Simulation summary

According to DFT-LDA, a substitutional B impurity at the C site (B_C) (site 2 of 2) in trigonal Si2CGe (P3m1) (doped with 25% boron) has a density of electronic states g(E) within roughly 0.4 eV on either side of the Fermi level of 0.148 states/eV per atom. According to PBE+D3(BJ), a substitutional Sb impurity at the Se site (Sb_Se) (site 2 of 5) in trigonal Pt3TeSe5 (P3m1) (substitution level 1/20) has a density of electronic states g(E) within roughly 0.4 eV on either side of the Fermi level of 0.306 states/eV per atom. According to GGA-PBEsol, MnPd2Li (Fm-3m) has a density of electronic states g(E) within roughly 0.4 eV on either side of the Fermi level of 0.329 states/eV per atom, a spin polarization around the Fermi energy of -8.05 % and a maximum spin magnetic moment on a single atom of 3.787 μ_B. According to r²SCAN, a neutral Pt antisite on the Cu site (Pt_Cu) in tetragonal PtCu2 (I4/mmm) (supercell of 27 atoms) has a density of electronic states g(E) within roughly 0.4 eV on either side of the Fermi level of 0.445 states/eV per atom.